DFT results

- amorphous InGaZnO4 of low density (5.24 g/cm³), O atom (bonded to 2 Ga and 1 Zn; 3.03 Å from the defect) at an O vacancy holding one H (charge +1; as H on metal; the missing O was bonded to 2 Ga and 1 Zn; nearest metals Ga at 1.7 Å, Ga at 1.8 Å, Zn at 3.4 Å, Ga at 3.9 Å and In at 3.9 Å): r²SCAN (remark: such values missed their lab check; a learned potential made the glass) quadrupole coupling C_Q of ¹⁷O 4.73 MHz, field-gradient asymmetry η 0.55